Simulation summary

Within PBE, monoclinic Ge3SiO8 in C2/m is found to have an average nearest-neighbor distance at the 6-coordinate Ge site of 1.909 Å.